compound & theory & remark & result \\
\hline
amorphous As5Se82Te13 & r²SCAN+rVV10 & a learned potential made the glass & density ρ 4.477 g/cm^3; modulus of elasticity 13.1 GPa; mean coordination number 2.10; avg. bond length 2.435 Å; per-atom formation energy 0.0830 eV atom⁻¹ \\
amorphous gallium-germanium-arsenic-sulfur (7 at.% Ga, 9 at.% Ge, 22 at.% As and 62 at.% S) & a learned potential & - & density ρ 2.899 g/cm^3; number of atoms per unit volume 36.54 atoms/nm³; mean coordination number 2.569 \\